We ran HSE on CsNiFeF6 (Imma, orthorhombic) and found that its computed band gap is 3.41 eV. We ran HSE on Na3PbIn3O8 (R-3m, rhombohedral) and found that its computed band gap is 3.03 eV. We ran r²SCAN on Ca3Mg12Rh4 (P63/mmc) and found that its computed band gap is 0.00 eV. We ran HSE on (NH4)2In2B2P4O16(OH)2 (P-1, triclinic) and found that its computed band gap is 6.32 eV. We ran r²SCAN+rVV10 on RbSe6 (C2/c) and found that its computed band gap is 0.00 eV. We ran HSE on NaBi2ScO6 (R3, rhombohedral) and found that its computed band gap is 1.76 eV. When CsRh(HF2)F4 (P-1, triclinic) is calculated with HSE, the computed band gap is 2.60 eV. We ran r²SCAN+rVV10 on BaGdCuTe2Se (Cmcm, orthorhombic) and found that its computed band gap is 0.82 eV. We ran HSE on CrCoSi2 (P2_1, monoclinic) and found that its computed band gap is 0.00 eV. We ran HSE on CoPS (Pca21) and found that its computed band gap is 2.12 eV. In the lab, CoPS (pyrite-type derivative, tetragonal) shows a band gap of 0.4 eV (298 K). We ran HSE on RaCdF4 (Cmc2_1, orthorhombic) and found that its computed band gap is 5.83 eV. When vanadyl molybdate (P1, triclinic) is calculated with HSE, the computed band gap is 1.85 eV. Experiment gives VMoO5 (P4/n) an optical gap of 0.9 eV (direct allowed extrapolation, lower of two edges, photoacoustic spectroscopy). When TiSnF6 (P2/c, monoclinic) is calculated with HSE, the computed band gap is 4.33 eV. We ran r²SCAN+rVV10 on CaYAuTe3 (Pnma, orthorhombic) and found that its computed band gap is 0.87 eV. When Cs2Pb2(CO3)3 (I2_13, cubic) is calculated with r²SCAN, the computed band gap is 3.95 eV. We ran r²SCAN on Zr4Ru7Si6 (Im-3m) and found that its computed band gap is 0.00 eV.